Calculated properties

## atomic N adsorbed on bare Si(111), with adatoms and rest atoms (2×2), coverage 0.65 per nm²
r2SCAN+rVV10 results
ΔE_vac on adsorption: 0.09 eV
absolute net spin population of the adsorbate from Hirshfeld analysis: 0.00 Bohr magnetons

## Si2H6 adsorbed on fluorinated rutile SnO2(110), with 4.7 terminal F and 4.7 bridging F per nm², coverage 0.78 per nm², intact
r2SCAN+rVV10 results
remark: the gap nearly closes, so it's sensitive to the cell and method; at best metastable, as a reacted form is lower in r2SCAN+rVV10
ΔE_vac on adsorption: -0.33 eV